Computed values

Q: What does G0W0@ωB97X-D3(BJ)//ωB97X-D3(BJ) give for gaseous MnCp(CO)2(PF3) (name: dicarbonyl(cyclopentadienyl)(trifluorophosphine)manganese) (remark: not checked against measurements)?
A: The EB of occupied level 7 (numbered from the HOMO, degenerate levels grouped) is 14.6 eV, the EB of occupied level 8 (numbered from the HOMO, degenerate levels grouped) is 14.6 eV, the EB of occupied level 9 (numbered from the HOMO, degenerate levels grouped) is 15.2 eV, the EB of occupied level 10 (numbered from the HOMO, degenerate levels grouped) is 15.5 eV, the EB of occupied level 11 (numbered from the HOMO, degenerate levels grouped) is 15.5 eV and the EB of occupied level 12 (numbered from the HOMO, degenerate levels grouped) is 15.7 eV.

Task: estimate the G0W0@ωB97X-D3(BJ)//ωB97X-D3(BJ) result for gaseous BiCl (name: bismuth monochloride) (remark: not checked against measurements).
Answer: EB of occupied level 7 (numbered from the HOMO, degenerate levels grouped) 24.4 eV

Task: estimate the G0W0@ωB97X-D3(BJ)//ωB97X-D3(BJ) result for gaseous GeH2MeCl (name: chloro(methyl)germane).
Answer: EB of occupied level 7 (numbered from the HOMO, degenerate levels grouped) 18.2 eV

Q: What does G0W0@ωB97X-D3(BJ)//ωB97X-D3(BJ) give for gaseous SiF3(OMe) (name: trifluoro(methoxy)silane)?
A: The EB of occupied level 7 (numbered from the HOMO, degenerate levels grouped) is 17.0 eV, the EB of occupied level 8 (numbered from the HOMO, degenerate levels grouped) is 18.4 eV and the EB of occupied level 9 (numbered from the HOMO, degenerate levels grouped) is 18.5 eV.

Q: What does G0W0@ωB97X-D3(BJ)//ωB97X-D3(BJ) give for gaseous ZrCl4(NMe3) (name: tetrachloro(trimethylamine)zirconium) (remark: not checked against measurements)?
A: The EB of occupied level 7 (numbered from the HOMO, degenerate levels grouped) is 13.3 eV, the EB of occupied level 8 (numbered from the HOMO, degenerate levels grouped) is 14.0 eV, the EB of occupied level 9 (numbered from the HOMO, degenerate levels grouped) is 14.3 eV, the EB of occupied level 10 (numbered from the HOMO, degenerate levels grouped) is 15.1 eV, the EB of occupied level 11 (numbered from the HOMO, degenerate levels grouped) is 17.0 eV and the EB of occupied level 12 (numbered from the HOMO, degenerate levels grouped) is 17.5 eV.

Q: What does G0W0@ωB97X-D3(BJ)//ωB97X-D3(BJ) give for gaseous GeMeF3 (name: trifluoro(methyl)germane)?
A: The EB of occupied level 7 (numbered from the HOMO, degenerate levels grouped) is 19.8 eV.

Task: estimate the G0W0@ωB97X-D3(BJ)//ωB97X-D3(BJ) result for gaseous Zr(OMe)4(SMe2) (name: (dimethyl sulfide)tetramethoxozirconium) (remark: not checked against measurements).
Answer: EB of occupied level 7 (numbered from the HOMO, degenerate levels grouped) 13.1 eV, EB of occupied level 8 (numbered from the HOMO, degenerate levels grouped) 14.2 eV, EB of occupied level 9 (numbered from the HOMO, degenerate levels grouped) 14.5 eV, EB of occupied level 10 (numbered from the HOMO, degenerate levels grouped) 14.6 eV, EB of occupied level 11 (numbered from the HOMO, degenerate levels grouped) 14.8 eV and EB of occupied level 12 (numbered from the HOMO, degenerate levels grouped) 14.9 eV

Q: What does G0W0@ωB97X-D3(BJ)//ωB97X-D3(BJ) give for gaseous CrBr3 (name: chromium tribromide) (remark: not checked against measurements)?
A: The EB of occupied level 7 (numbered from the HOMO, degenerate levels grouped) is 11.8 eV, the EB of occupied level 8 (numbered from the HOMO, degenerate levels grouped) is 12.3 eV, the EB of occupied level 9 (numbered from the HOMO, degenerate levels grouped) is 12.4 eV, the EB of occupied level 10 (numbered from the HOMO, degenerate levels grouped) is 12.9 eV, the EB of occupied level 11 (numbered from the HOMO, degenerate levels grouped) is 13.2 eV and the EB of occupied level 12 (numbered from the HOMO, degenerate levels grouped) is 13.3 eV.

Task: estimate the G0W0@ωB97X-D3(BJ)//ωB97X-D3(BJ) result for gaseous SiF3(OSiMe3) (name: trifluoro(trimethylsiloxy)silane).
Answer: EB of occupied level 7 (numbered from the HOMO, degenerate levels grouped) 15.0 eV, EB of occupied level 8 (numbered from the HOMO, degenerate levels grouped) 15.0 eV, EB of occupied level 9 (numbered from the HOMO, degenerate levels grouped) 15.3 eV, EB of occupied level 10 (numbered from the HOMO, degenerate levels grouped) 15.5 eV, EB of occupied level 11 (numbered from the HOMO, degenerate levels grouped) 16.1 eV and EB of occupied level 12 (numbered from the HOMO, degenerate levels grouped) 16.8 eV

Q: What does G0W0@ωB97X-D3(BJ)//ωB97X-D3(BJ) give for gaseous SeI4 (name: selenium tetraiodide)?
A: The EB of occupied level 7 (numbered from the HOMO, degenerate levels grouped) is 13.5 eV, the EB of occupied level 8 (numbered from the HOMO, degenerate levels grouped) is 13.8 eV, the EB of occupied level 9 (numbered from the HOMO, degenerate levels grouped) is 14.3 eV and the EB of occupied level 10 (numbered from the HOMO, degenerate levels grouped) is 19.6 eV.

Q: What does G0W0@ωB97X-D3(BJ)//ωB97X-D3(BJ) give for gaseous GeCpCl3 (name: trichloro(cyclopentadienyl)germane)?
A: The EB of occupied level 7 (numbered from the HOMO, degenerate levels grouped) is 13.6 eV, the EB of occupied level 8 (numbered from the HOMO, degenerate levels grouped) is 14.1 eV, the EB of occupied level 9 (numbered from the HOMO, degenerate levels grouped) is 14.2 eV, the EB of occupied level 10 (numbered from the HOMO, degenerate levels grouped) is 14.4 eV, the EB of occupied level 11 (numbered from the HOMO, degenerate levels grouped) is 15.0 eV and the EB of occupied level 12 (numbered from the HOMO, degenerate levels grouped) is 17.7 eV.

Q: What does G0W0@ωB97X-D3(BJ)//ωB97X-D3(BJ) give for gaseous MnCl3 (name: manganese trichloride) (remark: not checked against measurements)?
A: The EB of occupied level 7 (numbered from the HOMO, degenerate levels grouped) is 12.6 eV, the EB of occupied level 8 (numbered from the HOMO, degenerate levels grouped) is 12.8 eV, the EB of occupied level 9 (numbered from the HOMO, degenerate levels grouped) is 13.1 eV, the EB of occupied level 10 (numbered from the HOMO, degenerate levels grouped) is 13.1 eV, the EB of occupied level 11 (numbered from the HOMO, degenerate levels grouped) is 13.1 eV and the EB of occupied level 12 (numbered from the HOMO, degenerate levels grouped) is 13.7 eV.

Task: estimate the G0W0@ωB97X-D3(BJ)//ωB97X-D3(BJ) result for gaseous SeOF4 (name: tetrafluorooxoselenium).
Answer: EB of occupied level 7 (numbered from the HOMO, degenerate levels grouped) 18.8 eV and EB of occupied level 8 (numbered from the HOMO, degenerate levels grouped) 19.4 eV

Q: What does G0W0@ωB97X-D3(BJ)//ωB97X-D3(BJ) give for gaseous CrO2H2 (name: dihydridodioxochromium) (remark: not checked against measurements)?
A: The EB of occupied level 7 (numbered from the HOMO, degenerate levels grouped) is 15.2 eV, the EB of occupied level 8 (numbered from the HOMO, degenerate levels grouped) is 15.5 eV and the EB of occupied level 9 (numbered from the HOMO, degenerate levels grouped) is 29.5 eV.

Task: estimate the G0W0@ωB97X-D3(BJ)//ωB97X-D3(BJ) result for gaseous BH(OMe) (name: hydrido(methoxo)boron) (remark: not checked against measurements).
Answer: EB of occupied level 7 (numbered from the HOMO, degenerate levels grouped) 16.5 eV, EB of occupied level 8 (numbered from the HOMO, degenerate levels grouped) 16.6 eV, EB of occupied level 9 (numbered from the HOMO, degenerate levels grouped) 18.4 eV, EB of occupied level 10 (numbered from the HOMO, degenerate levels grouped) 23.6 eV and EB of occupied level 11 (numbered from the HOMO, degenerate levels grouped) 32.5 eV

Task: estimate the G0W0@ωB97X-D3(BJ)//ωB97X-D3(BJ) result for gaseous MnMe(CO)3 (name: tricarbonyl(methyl)manganese) (remark: not checked against measurements; a ground state's spin is unsure).
Answer: EB of occupied level 7 (numbered from the HOMO, degenerate levels grouped) 15.8 eV, EB of occupied level 8 (numbered from the HOMO, degenerate levels grouped) 16.1 eV, EB of occupied level 9 (numbered from the HOMO, degenerate levels grouped) 16.5 eV, EB of occupied level 10 (numbered from the HOMO, degenerate levels grouped) 18.8 eV, EB of occupied level 11 (numbered from the HOMO, degenerate levels grouped) 19.4 eV and EB of occupied level 12 (numbered from the HOMO, degenerate levels grouped) 21.5 eV

Task: estimate the G0W0@ωB97X-D3(BJ)//ωB97X-D3(BJ) result for gaseous Si(NEtMe)(OMe)2 (name: (ethylmethylamido)dimethoxosilicon) (remark: not checked against measurements).
Answer: EB of occupied level 7 (numbered from the HOMO, degenerate levels grouped) 11.9 eV, EB of occupied level 8 (numbered from the HOMO, degenerate levels grouped) 12.1 eV, EB of occupied level 9 (numbered from the HOMO, degenerate levels grouped) 12.5 eV, EB of occupied level 10 (numbered from the HOMO, degenerate levels grouped) 12.8 eV, EB of occupied level 11 (numbered from the HOMO, degenerate levels grouped) 13.2 eV and EB of occupied level 12 (numbered from the HOMO, degenerate levels grouped) 14.0 eV

Q: What does G0W0@ωB97X-D3(BJ)//ωB97X-D3(BJ) give for gaseous AgCl(CO) (name: carbonylchlorosilver) (remark: not checked against measurements)?
A: The EB of occupied level 7 (numbered from the HOMO, degenerate levels grouped) is 18.5 eV, the EB of occupied level 8 (numbered from the HOMO, degenerate levels grouped) is 21.3 eV, the EB of occupied level 9 (numbered from the HOMO, degenerate levels grouped) is 23.0 eV and the EB of occupied level 10 (numbered from the HOMO, degenerate levels grouped) is 37.6 eV.

Q: What does G0W0@ωB97X-D3(BJ)//ωB97X-D3(BJ) give for gaseous SiF3(dmae) (name: (2-dimethylaminoethoxy)trifluorosilane)?
A: The EB of occupied level 7 (numbered from the HOMO, degenerate levels grouped) is 14.0 eV, the EB of occupied level 8 (numbered from the HOMO, degenerate levels grouped) is 14.3 eV, the EB of occupied level 9 (numbered from the HOMO, degenerate levels grouped) is 14.9 eV, the EB of occupied level 10 (numbered from the HOMO, degenerate levels grouped) is 15.1 eV, the EB of occupied level 11 (numbered from the HOMO, degenerate levels grouped) is 15.4 eV and the EB of occupied level 12 (numbered from the HOMO, degenerate levels grouped) is 15.5 eV.

Q: What does G0W0@ωB97X-D3(BJ)//ωB97X-D3(BJ) give for gaseous P(NH2)(OtBu)2 (name: aminobis(tert-butoxy)phosphine)?
A: The EB of occupied level 7 (numbered from the HOMO, degenerate levels grouped) is 12.5 eV, the EB of occupied level 8 (numbered from the HOMO, degenerate levels grouped) is 13.0 eV, the EB of occupied level 9 (numbered from the HOMO, degenerate levels grouped) is 13.1 eV, the EB of occupied level 10 (numbered from the HOMO, degenerate levels grouped) is 13.5 eV, the EB of occupied level 11 (numbered from the HOMO, degenerate levels grouped) is 14.0 eV and the EB of occupied level 12 (numbered from the HOMO, degenerate levels grouped) is 14.4 eV.

Q: What does G0W0@ωB97X-D3(BJ)//ωB97X-D3(BJ) give for gaseous Fe(CO)4(PF3) (name: tetracarbonyl(trifluorophosphine)iron) (remark: not checked against measurements)?
A: The EB of occupied level 7 (numbered from the HOMO, degenerate levels grouped) is 15.1 eV, the EB of occupied level 8 (numbered from the HOMO, degenerate levels grouped) is 15.9 eV, the EB of occupied level 9 (numbered from the HOMO, degenerate levels grouped) is 15.9 eV, the EB of occupied level 10 (numbered from the HOMO, degenerate levels grouped) is 16.2 eV, the EB of occupied level 11 (numbered from the HOMO, degenerate levels grouped) is 16.6 eV and the EB of occupied level 12 (numbered from the HOMO, degenerate levels grouped) is 16.9 eV.

Task: estimate the G0W0@ωB97X-D3(BJ)//ωB97X-D3(BJ) result for gaseous Ru(OMe)3 (name: trimethoxoruthenium) (remark: not checked against measurements).
Answer: EB of occupied level 7 (numbered from the HOMO, degenerate levels grouped) 12.0 eV, EB of occupied level 8 (numbered from the HOMO, degenerate levels grouped) 12.2 eV, EB of occupied level 9 (numbered from the HOMO, degenerate levels grouped) 15.0 eV, EB of occupied level 10 (numbered from the HOMO, degenerate levels grouped) 15.3 eV, EB of occupied level 11 (numbered from the HOMO, degenerate levels grouped) 15.3 eV and EB of occupied level 12 (numbered from the HOMO, degenerate levels grouped) 15.4 eV

Q: What does G0W0@ωB97X-D3(BJ)//ωB97X-D3(BJ) give for gaseous SOF (name: fluorooxosulfur) (remark: not checked against measurements)?
A: The EB of occupied level 7 (numbered from the HOMO, degenerate levels grouped) is 15.4 eV, the EB of occupied level 8 (numbered from the HOMO, degenerate levels grouped) is 17.2 eV, the EB of occupied level 9 (numbered from the HOMO, degenerate levels grouped) is 17.6 eV, the EB of occupied level 10 (numbered from the HOMO, degenerate levels grouped) is 17.9 eV, the EB of occupied level 11 (numbered from the HOMO, degenerate levels grouped) is 18.3 eV and the EB of occupied level 12 (numbered from the HOMO, degenerate levels grouped) is 22.3 eV.

Q: What does G0W0@ωB97X-D3(BJ)//ωB97X-D3(BJ) give for gaseous LaI3 (name: lanthanum triiodide) (remark: not checked against measurements)?
A: The EB of occupied level 7 (numbered from the HOMO, degenerate levels grouped) is 20.5 eV and the EB of occupied level 8 (numbered from the HOMO, degenerate levels grouped) is 27.2 eV.